H<sub>2</sub>* dissociation to 2 H* on Ru(10-15) + 1.8 dmpd/nm², 1.69 nm² cell, dmpd: 2,4-dimethylpentadienyl / r2SCAN+rVV10//rev-vdW-DF2 (remark: the same calculation in rev-vdW-DF2 missed its lab check on clean surfaces' barriers; the top lies below the separated reactants or products) / reverse E<sub>a</sub> relative to isolated adsorbed products 0.84 eV
cubic Al<sub>3</sub>Sc (scandium trialuminide) (space group Pm-3m, No. 221), random distribution of Ge on the Al sublattice, 16% of Al sites, equivalent to 12.0 per 100 total lattice sites, no thermal vibrations, isotropic average / PBEsol + Kubo-Greenwood / residual resistivity ρ<sub>0</sub> 24.2 uOhm cm / ρ<sub>res</sub>/c (c = defect concentration) 2.0 μΩ cm per % of sites
an O vacancy with added N near the interface of SiO2 on the polar faces of 4H-SiC, 0.7 Å into the amorphous SiO2 from interface 2, the C face, (000-1), of 4H-SiC against SiO2 / HSE06 (remark: one site in one model; this method missed its lab check) / E<sub>t</sub> − E<sub>v</sub> (+1/0), 4H-SiC 0.67 eV / E<sub>t</sub> − E<sub>v</sub> (0/-1), 4H-SiC 2.06 eV
cubic Y2O3 (space group Ia-3), Ge on Y's site next to interstitial O, charge 0, spin 1/2, on the Y site with 6 O at a mean 2.28 Å, about C1 symmetry / PBEsol on HSE06 geometries (remark: this charge is never the stable one) / total spin population on the Ge atoms 0.01 electrons / total spin population on the O atoms 1.01 electrons / total spin population on the Y atoms -0.02 electrons